First-principles data

When the (11-20) surface of FeZr6Br12 (iron zirconium bromide) (R-3) is calculated with r2SCAN+rVV10, the γ_surf is 0.2 J m-2. When V4Si2C (Pbam) is calculated with r²SCAN, the formation energy from the elements is -0.6 eV atom⁻¹. We ran r²SCAN on LaPtN (P42/mmc) and found that its formation energy from the elements is -1.0 eV atom⁻¹. When the (10-11) surface of InAs3O9 (P-6c2) is calculated with r²SCAN (remark: perhaps lowered by a distortion), the γ_surf is 0.7 J m-2. We ran HSE06+D3 on HfMo3Se8 (P3m1) and found that its volume per atom is 20 Å³ per atom. When Hg5CdTe2S4 (C2) is calculated with HSE, the calculated bandgap is 0.4 eV. When Pb2ZnNiO6 (R3) is calculated with r2SCAN+U, the highest magnetic moment on any atom is 1.70 μ_B, the magnetisation μ0M is 0.00 T and the E(lowest non-FM order) − E(FM) is -2 meV per magnetic atom. When the (11-26) surface of intermetallic Cu3Be8Al (R3m) is calculated with r²SCAN, the γ_surf is 2.1 J m-2.